DFT results

With DD-r²SCANH with spin-orbit coupling, we obtain for BaPo(BO3)2 [R-3, #148] a minimum direct energy gap less the fundamental gap with the dielectric-dependent hybrid DD-r²SCANH of 0.00 eV.
Calculations on WSb2O6 [P21/c, #14] with r²SCAN yield an ion-clamped dielectric constant of 6.35.